First-principles data

Crystal & Case & Functional & Remark & Result \\
\hline
*CHOH → *HCO + *H over Ir(100) & - & harmonic transition-state theory on RPBE//rev-vdW-DF2 & - & base-10 logarithm of the forward reaction rate constant in s⁻¹ at 200 °C 10.2; base-10 logarithm of the forward reaction rate constant in s⁻¹ at 300 °C 10.7; base-10 logarithm of the forward reaction rate constant in s⁻¹ at 400 °C 11.2; log10 of the reverse rate constant in s⁻¹ at 300 °C, per site at unit coverages 7.3 \\
elementary step SiI$_2$CH$_2$CHCH$_2$* → CH$_2$CHCH$_2$* + SiI$_2$* on CoSi$_2$(110) with mixed Co/Si termination & - & harmonic transition-state theory on RPBE//rev-vdW-DF2 & no saddle, and the path may rise further & base-10 logarithm of the forward reaction rate constant in s⁻¹ at 200 °C 4.8; base-10 logarithm of the forward reaction rate constant in s⁻¹ at 300 °C 6.4; base-10 logarithm of the forward reaction rate constant in s⁻¹ at 400 °C 7.6 \\
reaction AlH$_2$* + CuI* → AlH$_2$I* + Cu* on Al/Cu-terminated η2-CuAl(001) (axes b < c < a) & - & harmonic transition-state theory on optB88-vdW//rev-vdW-DF2 & the same calculation in rev-vdW-DF2 missed its lab check on barriers; the saddle is only one stage's, and another may be higher; DFT didn't follow the whole path & log10 of the site-normalized forward rate constant in s⁻¹ at unit coverages, 200 °C 7.2; log10 of the site-normalized forward rate constant in s⁻¹ at unit coverages, 300 °C 8.0; log10 of the site-normalized forward rate constant in s⁻¹ at unit coverages, 400 °C 8.7; log10 of the reverse rate constant in s⁻¹ at 300 °C, per site at unit coverages 11.6 \\
cyclo[CH$_2$CH$_2$CH$_2$CH$_2$CH$_2$CH$_2$CHCH]* → cyclo[CH$_2$CH$_2$CH$_2$CHCH$_2$CH$_2$CHCH]* + H* on Rh(100) & - & harmonic transition-state theory on r²SCAN+rVV10//rev-vdW-DF2 & the same calculation in rev-vdW-DF2 missed its lab check on barriers & base-10 logarithm of the forward reaction rate constant in s⁻¹ at 200 °C 7.9; base-10 logarithm of the forward reaction rate constant in s⁻¹ at 300 °C 8.7; base-10 logarithm of the forward reaction rate constant in s⁻¹ at 400 °C 9.2; log10 of the reverse rate constant in s⁻¹ at 300 °C, per site at unit coverages 6.9; log10 of the probability of reaction per surface impingement from the gas at 300 °C 0.0 \\
the reaction AlH(CH3)2* → Al(CH3)2* + H* on Al/Sc-terminated Al3Sc(111) precovered with 2.5 acac per nm² & 2.03 nm² cell, acac: acetylacetonate & harmonic transition-state theory on rev-vdW-DF2 & this method missed its lab check on clean surfaces' barriers; the layer rearranges into a higher form than its reference, and a lower one may exist & base-10 logarithm of the forward reaction rate constant in s⁻¹ at 200 °C 10.3; base-10 logarithm of the forward reaction rate constant in s⁻¹ at 300 °C 10.7; base-10 logarithm of the forward reaction rate constant in s⁻¹ at 400 °C 11.0; log10 of the reverse rate constant in s⁻¹ at 300 °C, per site at unit coverages 5.9; log10 of the reactive sticking coefficient at 300 °C, neglecting site blocking by the layer 0.0 \\
fragmentation of surface-bound Al(CH$_3$)$_2$Cl into surface-bound Al(CH$_3$)Cl and CH$_3$ on RhAl(110) with Al/Rh termination and a pre-existing Rh adlayer of 15.8 atoms nm⁻² & supercell area of 1.01 nm² & harmonic transition-state theory on RPBE//rev-vdW-DF2 & an adsorbed state may be short-lived; it may split as it lands; no saddle, as the path falls straight to the products; may be too fast, as any rise to the separated fragments isn't counted & base-10 logarithm of the forward reaction rate constant in s⁻¹ at 200 °C 13.0; base-10 logarithm of the forward reaction rate constant in s⁻¹ at 300 °C 13.1; base-10 logarithm of the forward reaction rate constant in s⁻¹ at 400 °C 13.1 \\
CHCCHCHC* → CHCCH* + CHC* on TaN(10$\bar{1}$1) (ε phase, N-term.) & - & harmonic transition-state theory on RPBE//rev-vdW-DF2 & the barrier may be far too high, as the path may not begin at the reactant's lowest pose & base-10 logarithm of the forward reaction rate constant in s⁻¹ at 200 °C 2.8; base-10 logarithm of the forward reaction rate constant in s⁻¹ at 300 °C 4.8; base-10 logarithm of the forward reaction rate constant in s⁻¹ at 400 °C 6.2; log10 of the reverse rate constant in s⁻¹ at 300 °C, per site at unit coverages 3.1 \\
reaction MoH2Cp2* → MoH2(Cp)* + (Cp)* on Mo/Si-terminated tetragonal MoSi2(110) & - & harmonic transition-state theory on rev-vdW-DF2 & this method missed its lab check on barriers & base-10 logarithm of the forward reaction rate constant in s⁻¹ at 200 °C 9.3; base-10 logarithm of the forward reaction rate constant in s⁻¹ at 300 °C 10.0; base-10 logarithm of the forward reaction rate constant in s⁻¹ at 400 °C 10.4; log10 of the reverse rate constant in s⁻¹ at 300 °C, per site at unit coverages 9.0; log10 of the probability of reaction per surface impingement from the gas at 300 °C 0.0 \\
bond-breaking step (CH$_3$)$_3$CNH$_2$* → CH$_3$C(CH$_2$)(CH$_3$)NH$_2$* + hydrogen adatom on ruthenium (0001) with a preadsorbed NH density of 7.9 nm⁻² & supercell area of 1.02 nm² & harmonic transition-state theory on RPBE//rev-vdW-DF2 & the layer rearranges into a higher form than its reference, and a lower one may exist; may be too fast, as any rise to the separated fragments isn't counted; the reactant is unbound in this method, so this means little & base-10 logarithm of the forward reaction rate constant in s⁻¹ at 200 °C 1.2; base-10 logarithm of the forward reaction rate constant in s⁻¹ at 300 °C 3.2; base-10 logarithm of the forward reaction rate constant in s⁻¹ at 400 °C 4.6 \\
reaction Hf(NH3)(Cp)* → Hf(NH2)(Cp)* + H* on Hf/N-terminated HfN(100) & - & harmonic transition-state theory on RPBE//rev-vdW-DF2 & the barrier may be too low, as DFT didn't follow the whole path & base-10 logarithm of the forward reaction rate constant in s⁻¹ at 200 °C 9.2; base-10 logarithm of the forward reaction rate constant in s⁻¹ at 300 °C 9.7; base-10 logarithm of the forward reaction rate constant in s⁻¹ at 400 °C 10.0; log10 of the reverse rate constant in s⁻¹ at 300 °C, per site at unit coverages -7.4 \\
transfer of one iodine atom from AlI$_3$* to the surface, leaving AlI$_2$*, on CoAl(110) (Al/Co-terminated, 3.3 preadsorbed CH$_2$CHCH$_2$/nm²) & supercell area of 0.91 nm² & harmonic transition-state theory on r²SCAN+rVV10//rev-vdW-DF2 & the same calculation in rev-vdW-DF2 missed its lab check on clean surfaces' barriers; the barrier may be too high, as the path starts above the reactants' lowest state; the saddle has no imaginary mode on a rigid slab; the slab's lower magnetic state isn't used; may be too fast, as any rise to the separated fragments isn't counted & base-10 logarithm of the forward reaction rate constant in s⁻¹ at 200 °C -1.6; base-10 logarithm of the forward reaction rate constant in s⁻¹ at 300 °C 0.7; base-10 logarithm of the forward reaction rate constant in s⁻¹ at 400 °C 2.4; log10 of the reactive sticking coefficient at 300 °C, neglecting site blocking by the layer 0.0 \\
reaction Ni(iPr-amd)2* → Ni(iPr-amd)* + iPr-amd* on Ni/Si-terminated NiSi(111) & iPr-amd: N,N'-diisopropylacetamidinate & harmonic transition-state theory on r²SCAN+rVV10//rev-vdW-DF2 & the same calculation in rev-vdW-DF2 missed its lab check on barriers; the surface itself rearranges; no saddle was found on the path & base-10 logarithm of the forward reaction rate constant in s⁻¹ at 200 °C 3.5; base-10 logarithm of the forward reaction rate constant in s⁻¹ at 300 °C 5.3; base-10 logarithm of the forward reaction rate constant in s⁻¹ at 400 °C 6.5; log10 of the reverse rate constant in s⁻¹ at 300 °C, per site at unit coverages -19.8 \\